Task: estimate the r2SCAN + spin-orbit coupling result for Ba3F2N2Sr (Cm).
Answer: spin-splitting energy ΔE (VB) 27 meV, valence-band spin-splitting coefficient α 0.13 eV Å and conduction-band spin splitting 0.00 meV

Q: What does r2SCAN + spin-orbit coupling give for NaPb2LaS4 (I4/mmm)?
A: The spin-splitting energy ΔE (VB) is 0.00 meV, the valence-band spin-splitting coefficient α is 0.00 eV Å, the conduction-band spin splitting is 0.00 meV and the spin-splitting coefficient α_CB is 0.00 eV Å.

Task: estimate the r2SCAN + spin-orbit coupling result for Ba6RhAs2Cl3 (C2/m).
Answer: spin-splitting energy ΔE (VB) 0.00 meV, valence-band spin-splitting coefficient α 0.00 eV Å, conduction-band spin splitting 0.00 meV and spin-splitting coefficient α_CB 0.00 eV Å

Q: What does r2SCAN + spin-orbit coupling give for Cs2NbSSe2 (C2/m)?
A: The spin-splitting energy ΔE (VB) is 0.00 meV, the valence-band spin-splitting coefficient α is 0.00 eV Å, the conduction-band spin splitting is 0.00 meV and the spin-splitting coefficient α_CB is 0.00 eV Å.

Q: What does r2SCAN + spin-orbit coupling give for BaBi3Na3Sr2 (Amm2)?
A: The spin-splitting energy ΔE (VB) is 0.00 meV, the valence-band spin-splitting coefficient α is 0.33 eV Å, the conduction-band spin splitting is 0.00 meV and the spin-splitting coefficient α_CB is 0.13 eV Å.

Q: What does r2SCAN + spin-orbit coupling give for AlF6InTl2 (R-3)?
A: The spin-splitting energy ΔE (VB) is 0.00 meV, the valence-band spin-splitting coefficient α is 0.00 eV Å, the conduction-band spin splitting is 0.00 meV and the spin-splitting coefficient α_CB is 0.00 eV Å.

Task: estimate the r2SCAN + spin-orbit coupling result for IrAs3O9 (P-1).
Answer: spin-splitting energy ΔE (VB) 0.00 meV, valence-band spin-splitting coefficient α 0.00 eV Å, conduction-band spin splitting 0.00 meV and spin-splitting coefficient α_CB 0.00 eV Å

Q: What does r2SCAN + spin-orbit coupling give for Ba2O5Te (C2)?
A: The spin-splitting energy ΔE (VB) is 19 meV and the conduction-band spin splitting is 0.00 meV.

Task: estimate the r2SCAN + spin-orbit coupling result for GeO8SrV2 (C2/c).
Answer: spin-splitting energy ΔE (VB) 0.00 meV, valence-band spin-splitting coefficient α 0.00 eV Å, conduction-band spin splitting 0.00 meV and spin-splitting coefficient α_CB 0.00 eV Å

Task: estimate the r2SCAN + spin-orbit coupling result for Ca5Nb4O15 (P-3m1).
Answer: spin-splitting energy ΔE (VB) 0.00 meV, valence-band spin-splitting coefficient α 0.00 eV Å, conduction-band split-off energy 0.094 eV, conduction-band spin splitting 0.00 meV and spin-splitting coefficient α_CB 0.00 eV Å

Task: estimate the r2SCAN + spin-orbit coupling result for Cl2GeLaY (P3m1).
Answer: spin-splitting energy ΔE (VB) 0.00 meV, conduction-band spin splitting 0.00 meV and spin-splitting coefficient α_CB 0.18 eV Å

Q: What does r2SCAN + spin-orbit coupling give for AgCl3CsNa (P21/m)?
A: The spin-splitting energy ΔE (VB) is 0.00 meV, the valence-band spin-splitting coefficient α is 0.00 eV Å, the conduction-band spin splitting is 0.00 meV and the spin-splitting coefficient α_CB is 0.00 eV Å.